Within r2SCAN+rVV10, manganese germanium diphosphide chalcopyrite is found to have a cohesive energy of 3.91 eV per atom.
B20 RuGe was studied in PBE+D3, where its volume equals 14.2 Å³/atom.